Computed values

crystal & space group & method & result \\
\hline
Bi$_{4}$Mg$_{2}$YBa$_{2}$ & C2/m & r2SCAN+rVV10 & field gradient Vzz (Mg) 0.69 ×10²¹ V/m²; field gradient's asymmetry (Mg) 0.22; quadrupole coupling size (Mg) 3.31 MHz; highest NQR line (Mg) 0.984 MHz \\
CuPt$_{3}$La$_{4}$ & Pmm2 & DFT (r2SCAN) & field gradient Vzz (Cu) 4.28 ×10²¹ V/m²; field gradient's asymmetry (Cu) 0.36; quadrupole coupling size (Cu) 22.7 MHz; highest NQR line (Cu) 11.6 MHz \\
MoZrBaN$_{4}$ & P2$_{1}$/m & DFT (r2SCAN) & field gradient Vzz (Ba) -21.1 ×10²¹ V/m²; field gradient's asymmetry (Ba) 0.02; quadrupole coupling size (Ba) 121 MHz; highest NQR line (Ba) 60.3 MHz; field gradient Vzz (Zr) -9.38 ×10²¹ V/m²; field gradient's asymmetry (Zr) 0.19 \\
InRhF6 & C2/m & r2SCAN+rVV10 & field gradient Vzz (In) 8.89 ×10²¹ V/m²; field gradient's asymmetry (In) 0.79; quadrupole coupling size (In) 166 MHz; highest NQR line (In) 26.2 MHz; field gradient Vzz (Rh) 4.74 ×10²¹ V/m²; field gradient's asymmetry (Rh) 0.22 \\
Pu$_{3}$CeRb$_{3}$S$_{8}$ & R-3m & r2SCAN+rVV10 & field gradient Vzz (Rb) -5.22 ×10²¹ V/m²; field gradient's asymmetry (Rb) 0.50; quadrupole coupling size (Rb) 16.9 MHz; highest NQR line (Rb) 8.77 MHz \\
Ca4HfTa3N8 & R-3m & DFT (r2SCAN) & field gradient Vzz (Hf) 3.74 ×10²¹ V/m²; field gradient's asymmetry (Hf) 0.00; quadrupole coupling size (Hf) 304 MHz; highest NQR line (Hf) 65.2 MHz; field gradient Vzz (Ta) 4.11 ×10²¹ V/m²; field gradient's asymmetry (Ta) 0.09 \\
FeTiO3 & Cmcm & r2SCAN+U & field gradient Vzz (Fe) 16.2 ×10²¹ V/m²; field gradient's asymmetry (Fe) 0.15; field gradient Vzz (Ti) -0.96 ×10²¹ V/m²; field gradient's asymmetry (Ti) 0.85; quadrupole coupling size (Ti) 5.75 MHz; highest NQR line (Ti) 1.14 MHz \\
Rh$_{2}$Y$_{2}$Sb & Immm & DFT (r2SCAN) & field gradient Vzz (Y) 5.45 ×10²¹ V/m²; field gradient's asymmetry (Y) 0.90; field gradient Vzz (Rh) 12.5 ×10²¹ V/m²; field gradient's asymmetry (Rh) 0.28; field gradient Vzz (Sb) 9.02 ×10²¹ V/m²; field gradient's asymmetry (Sb) 0.10 \\
NaAcRuH6 & P3m1 & DFT (r2SCAN) & field gradient Vzz (Ru) -1.95 ×10²¹ V/m²; field gradient's asymmetry (Ru) 0.00; quadrupole coupling size (Ru) 21.7 MHz; highest NQR line (Ru) 6.50 MHz \\
Mg14MnFeO16 & P4/mmm & r2SCAN+U & field gradient Vzz (Mn) -2.05 ×10²¹ V/m²; field gradient's asymmetry (Mn) 0.00; quadrupole coupling size (Mn) 16.4 MHz; highest NQR line (Mn) 4.91 MHz; field gradient Vzz (Fe) 19.2 ×10²¹ V/m²; field gradient's asymmetry (Fe) 0.00 \\
Pd$_{4}$La$_{3}$Ca$_{2}$ & P2$_{1}$/c & DFT (r2SCAN) & field gradient Vzz (Ca) 1.16 ×10²¹ V/m²; field gradient's asymmetry (Ca) 0.69; quadrupole coupling size (Ca) 1.15 MHz; highest NQR line (Ca) 0.233 MHz \\
Sn$_{2}$FeNb & I4mm & DFT (r2SCAN) & field gradient Vzz (Nb) 5.89 ×10²¹ V/m²; field gradient's asymmetry (Nb) 0.45; quadrupole coupling size (Nb) 45.6 MHz; highest NQR line (Nb) 7.46 MHz; field gradient Vzz (Fe) -0.62 ×10²¹ V/m²; field gradient's asymmetry (Fe) 0.22 \\
Y$_{2}$La & C2/m & DFT (r2SCAN) & field gradient Vzz (La) -6.73 ×10²¹ V/m²; field gradient's asymmetry (La) 0.29; quadrupole coupling size (La) 33.5 MHz; highest NQR line (La) 7.13 MHz \\
Ac$_{2}$CeTl$_{3}$Te$_{6}$ & C2/m & r2SCAN+rVV10 & field gradient Vzz (Ac) 3.99 ×10²¹ V/m²; field gradient's asymmetry (Ac) 0.16 \\
La$_{2}$SrGeN$_{4}$ & Cmcm & DFT (r2SCAN) & field gradient Vzz (Sr) -2.06 ×10²¹ V/m²; field gradient's asymmetry (Sr) 0.75; quadrupole coupling size (Sr) 15.2 MHz; highest NQR line (Sr) 2.41 MHz; field gradient Vzz (La) -2.79 ×10²¹ V/m²; field gradient's asymmetry (La) 0.44 \\
dititanium nitride & R-3m & DFT (r2SCAN) & field gradient Vzz (Ti) -0.60 ×10²¹ V/m²; field gradient's asymmetry (Ti) 0.00; quadrupole coupling size (Ti) 3.56 MHz; highest NQR line (Ti) 0.762 MHz; field gradient Vzz (N) 0.56 ×10²¹ V/m²; field gradient's asymmetry (N) 0.00 \\